We ran PET-OMat-S (machine-learned potential) on ZrTiSi2 (space group Pmmn) (at 8 GPa) and found that its average volume per atom is 16 Å3/atom.